Computed values

[HSE06 ΔSCF on r2SCAN+rVV10 geometries] pristine p(2×2)-reconstructed Ge(100) with buckled dimers, surface Ge atom (bonded to H and 3 Ge; 0.5 Å below the adsorbate-free surface's top heavy atom) beside reacted H2Se (split into HSe (on Ge) and H (on Ge)), coverage 0.78 per nm² (remark: its lab check passed, but had no case like this; a 3p hole stands in for the 3d one; other products may be lower): Ge 3d5/2 binding energy (referenced to the vacuum level of the adsorbate-free surface, calibrated to one measured line) = 34.09 eV, ΔE_B(Ge 3d5/2) relative to the substrate line = 0.26 eV